DFT results

Task: estimate the GGA-PBEsol result for the (001) surface of Sc2ZnN (Cmcm) (6.6 Å film).
Answer: electron work function 3.46 eV

Q: What does r²SCAN give for the (111) face of cubic Y6Al2C (Fm-3m) (16.6 Å thin film)?
A: The electron work function is 3.63 eV.

Q: What does LDA give for the (100) surface of LaNiCuSi2 (P4/nmm) (6.1 Å film)?
A: The electron work function is 4.01 eV.

Q: What does r2SCAN+SOC give for a 2D form of monoclinic Hf3TaS2Se6 (P2/m) (1 ML)?
A: The electron work function is 5.01 eV.

Q: What does r²SCAN give for the (11-20) surface of BaCa2Zn2Ga2 (R-3m) (4.5 Å film)?
A: The electron work function is 2.73 eV.

Q: What does optPBE-vdW give for a (001)-oriented slab of CeSbTe (thickness of about 9 Å, with substitution of the outermost Te by Se)?
A: The electron work function is 4.61 eV.

Task: estimate the GGA-PBEsol result for the (100) surface of Mg5Sb (Cmmm) (8.9 Å film).
Answer: electron work function 3.83 eV

Task: estimate the r²SCAN result for the (110) face of tetragonal Ti2Ag3 (P4/nmm) (4.7 Å thin film).
Answer: electron work function 4.22 eV

Task: estimate the optB88-vdW result for the (110) surface of CaLaYAg (P4mm) (7.7 Å film).
Answer: electron work function 3.00 eV

Task: estimate the HSE result for the (11-20) face of rhombohedral IrCo2AgAl4 (R-3m) (4.2 Å thin film).
Answer: electron work function 4.71 eV

Q: What does TM give for the (100) face of tetragonal YbGa2Al2 (I4/mmm) (6.2 Å thin film) (remark: doubtful: the cell isn't fully relaxed)?
A: The electron work function is 4.27 eV.

Task: estimate the r²SCAN result for the (010) face of orthorhombic Sr2Cu (Pnma) (4.3 Å thin film).
Answer: electron work function 2.50 eV

Task: estimate the r²SCAN result for the (110) surface of Ti2NbCo (P4/mmm) (8.5 Å film).
Answer: electron work function 4.14 eV

Q: What does GGA-PBEsol give for the (100) surface of BaMgAg2In (I-4m2) (4.5 Å film)?
A: The electron work function is 3.00 eV.

Q: What does r²SCAN give for the (110) face of cubic WMn2Al (Fm-3m) (6.2 Å thin film) (remark: doubtful)?
A: The electron work function is 4.81 eV.

Task: estimate the HSE12 result for the (001) face of orthorhombic LaRhSn2 (Cmcm) (9.2 Å thin film).
Answer: electron work function 4.15 eV

Task: estimate the HSEsol result for the (10-10) face of rhombohedral BaPdAg2In4 (R-3m) (6.7 Å thin film).
Answer: electron work function 3.73 eV

Q: What does HSE give for a (110) film of TiNiCuAl (about 8 Å thick, with Pt for the outermost Al)?
A: The electron work function is 4.70 eV.

Task: estimate the HSE result for a (10-10)-oriented slab of ordered TaW4.5Mo0.5 (around 8 Å thick, {211} surface in the parent cubic setting, substitutional Re on the outermost W sites).
Answer: electron work function 4.46 eV

Task: estimate the r2SCAN+D3(BJ) result for the (100) surface of La3Ir (Pnma) (7.3 Å film).
Answer: electron work function 2.82 eV

Task: estimate the r2SCAN+D3(BJ)-ATM result for the (100) face of tetragonal La2ScTe2S2 (I4/mmm) (9.5 Å thin film).
Answer: electron work function 3.13 eV

Q: What does TM give for the (311) face of face-centered cubic elemental silver (15.9 Å thin film)?
A: The electron work function is 4.23 eV.
Experiment gives Ag (Fm-3m) a work function of 4.3 eV (approximate).

Task: estimate the r²SCAN result for the (100) surface of V5Pd (C2/m) (8.9 Å film).
Answer: electron work function 4.00 eV

Q: What does r2SCAN+rVV10 give for a 2D form of monoclinic HfMoSn3Se10 (Cm) (1 ML) (remark: doubtful)?
A: The electron work function is 5.64 eV.